DFT results

Compound & Symmetry & Method & Result \\
\hline
ZrMoO$_5$ & #15 & r2SCAN meta-GGA & average distance d$_{avg}$ from Zr to the 6 nearest atoms 2.106 Å \\
HfZr2Co4Si4 & Imm2 & r2SCAN meta-GGA & average distance d$_{avg}$ from Zr to the 6 nearest atoms 2.736 Å \\
NaHfZr$_2$O$_6$ & #8 & r2SCAN meta-GGA & average distance d$_{avg}$ from Zr to the 6 nearest atoms 2.159 Å; average distance d$_{avg}$ from Hf to the 6 nearest atoms 2.090 Å \\
Y2Ag2ZrTiS8 & C2/m & HSE06 hybrid DFT & average distance d$_{avg}$ from Zr to the 6 nearest atoms 2.569 Å; average distance d$_{avg}$ from Ti to the 6 nearest atoms 2.463 Å \\
Sn$_4$Hf$_3$ZrS$_{12}$ & #6 & r2SCAN meta-GGA & average distance d$_{avg}$ from Zr to the 6 nearest atoms 2.573 Å; average distance d$_{avg}$ from Hf to the 6 nearest atoms 2.549 Å \\
Zr$_2$WTiTe$_8$ & #12 & r2SCAN+rVV10 & average distance d$_{avg}$ from Zr to the 6 nearest atoms 2.874 Å \\
ZrTi2N3 & C2/m & r2SCAN meta-GGA & average distance d$_{avg}$ from Zr to the 6 nearest atoms 2.220 Å \\
Zr3MoHf2Ta2C4N4 & C2/m & r2SCAN meta-GGA & average distance d$_{avg}$ from Zr to the 6 nearest atoms 2.295 Å; average distance d$_{avg}$ from Mo to the 6 nearest atoms 2.285 Å \\
ZrTiPt$_2$Se$_6$Te$_2$ & #8 & r2SCAN+D3(BJ) & average distance d$_{avg}$ from Zr to the 6 nearest atoms 2.693 Å; average distance d$_{avg}$ from Ti to the 6 nearest atoms 2.603 Å \\
Ba$_2$Zr$_3$O$_8$ & #12 & r2SCAN meta-GGA & average distance d$_{avg}$ from Zr to the 6 nearest atoms 2.124 Å \\
ThZr$_2$O$_6$ & #12 & r2SCAN meta-GGA & average distance d$_{avg}$ from Zr to the 6 nearest atoms 2.105 Å \\
Ba$_6$Hf$_3$ZrO$_{14}$ & #38 & r2SCAN meta-GGA & average distance d$_{avg}$ from Zr to the 6 nearest atoms 2.103 Å \\